Computed values

According to r2SCAN, an O atom (bonded to 1 In and 2 Ga; 3.91 Å from the defect) at an O vacancy holding two H (charge 0; as two H on metals; the missing O was bonded to 2 In, 1 Ga and 1 Zn; nearest metals Ga at 1.8 Å, In at 2.2 Å, In at 2.3 Å, Zn at 2.3 Å and In at 3.6 Å) in amorphous InGaZnO4 cooled from the melt at 270 K/ps (remark: not checked against measurements; a learned potential made the glass; with the core hole its sign may differ) has an initial-state O 1s binding-energy shift (relative to its element's mean in the defect-free film) of 0.74 eV and an initial-state O 1s binding-energy shift (relative to the same atom without the defect) of 0.10 eV.